harmonic transition-state theory on RPBE//rev-vdW-DF2 predicts that SiI* → I* + Si* on Si-terminated tetragonal MoSi<sub>2</sub>(112) (remark: the surface itself rearranges) has a log10 of the forward rate constant in s⁻¹ (200 °C) of 10.9, a log10 of the forward rate constant in s⁻¹ (300 °C) of 11.1 and a log10 of the forward rate constant in s⁻¹ (400 °C) of 11.2.